Task: estimate the r²SCAN+rVV10 result for a shorted capacitor of tetragonal (P4mm) PbTiO3 (001) between Pt(001) electrodes (17 cation planes thick, ending in TiO2, fcc Pt strained to fit the film, abrupt single-domain model, with Al in place of all the outermost cations at its top interface, polarized toward the top interface, planes counted from the interface that the polarization points away from) (remark: not checked against measurements).
Answer: average cation Bader charge in cation layer 13 2.30 e, average cation Bader charge in cation layer 14 1.43 e, average cation Bader charge in cation layer 15 2.31 e, average cation Bader charge in cation layer 16 1.40 e and average cation Bader charge in cation layer 17 2.49 e